First-principles data

H trapped at a vacancy of C in Ti2CN (I41/amd) (H next to 6 Ti, one N atom moved from its own site to a site of C, including the vacancy's formation, H taken from H2 gas, removed C referred to the pure element) was studied in RPBE on rescaled r²SCAN geometries (remark: not checked against measurements), where its solution energy (without zero-point energy) equals 0.47 eV and its solution energy (with zero-point energy from r2SCAN) equals 0.49 eV.
Within PBEsol on r²SCAN geometries, an Ge atom dissolved interstitially in amorphous Ti₃₇Al₂₇C₃₆ (initially placed in the largest voids and relaxed, averaged over sites) (remark: not checked against measurements; a learned potential made the glass) is found to have a solution energy (against bulk Ge) of 0.21 eV.
Within r²SCAN on r²SCAN+rVV10 geometries, one Kr atom in amorphous sp² network of BN (guest in the most stable position of one cell, its centre 2.87 Å from the nearest atom of the empty glass, nearest guest–host pair Kr–N at 3.05 Å) (remark: not checked against measurements; the glass is a bond-switching model) is found to have a solution energy (from the free gas, negative if bound) of 0.38 eV.
Within RPBE on r²SCAN geometries, a Na substitutional on Al in Al₃Sc (Pm3̄m) (remark: not checked against measurements) is found to have a solution energy (against bulk Na and bulk Al) of 1.70 eV.